When monoclinic MnF₃·3H₂O [P2₁/c, no. 14] is calculated with r2SCAN+U+rVV10, the number of electrons in occupied 3d states per Mn atom is 4.8, the VBM-referenced center of mass of the occupied Mn 3d partial DOS is -3.77 eV, the number of electrons in occupied 2p states per O atom is 5.1, the VBM-referenced center of mass of the occupied O 2p partial DOS is -4.44 eV, the number of electrons in occupied 1s states per H atom is 0.3 and the VBM-referenced center of mass of the occupied H 1s partial DOS is -7.54 eV.